Computed values

subsurface O migration toward the (111) surface of Rh, 1.8 O atoms/nm², from its most stable site up to 2.15 Å deep to that on the surface / r2SCAN+rVV10 + harmonic transition-state theory on rescaled rev-vdW-DF2 geometries and vibrations (remark: the slab may have a lower magnetic state) / log₁₀[k(200 °C)/s⁻¹] 7.5 / log₁₀[k(300 °C)/s⁻¹] 8.5 / log₁₀[k(400 °C)/s⁻¹] 9.2
amorphous Si40C44H60 (SiC:H, [H] = 42 at.%), reaction Si-C + H2 → Si-H + H-C of one molecule with one Si-C bond, at one 2.1 Å bond picked for a low product, with the attacked Si bonded to 4 C, and the leaving C to 4 Si at angles of 98°, 109° and 128° to the bond / transition-state theory on r2SCAN+rVV10 (remark: not checked against measurements; the glass is a bond-switching model; other bonds change too; may be several orders of magnitude too high; no tunnelling or back reaction) / log10 of the rate constant in s⁻¹ from the pre-reaction complex at 25 °C -5.8 / log10 of the number of reactions per bond per second at 25 °C when equilibrated with the gas at 1 bar -28.9
amorphous SiBCN with 8% H (modelled as Si28B24N54C8H10), reaction Si-N + NH3 → Si-NH2 + H-N of one molecule with one Si-N bond, at one 1.67 Å bond picked as typical, with the attacked Si bonded to 3 N and 1 C, and the leaving N to 3 Si at angles of 124° and 140° to the bond / transition-state theory on r2SCAN+rVV10 (remark: not checked against measurements; the glass is a bond-switching model; other bonds change too; this glass's gap and easiest reactions may be those of defects; may be several orders of magnitude too high; the attacked bond doesn't fully break; no tunnelling or back reaction) / log10 of the rate constant in s⁻¹ from the pre-reaction complex at 25 °C -9.1 / log10 of the number of reactions per bond per second at 25 °C when equilibrated with the gas at 1 bar -66.6
gas-phase reaction HiPr-amd → CH3CH(CH3)NHC(CH3)NH + CH3CHCH2, HiPr-amd: N,N'-diisopropylacetamidine / transition-state theory on CCSD(T)//PBE0-D3(BJ) with Lindemann falloff (remark: the same calculation in ωB97M-V missed its lab check on main-group rates) / log10 of the rate coefficient in s⁻¹ at 300 °C with N2 as bath gas at 100 Pa -12.0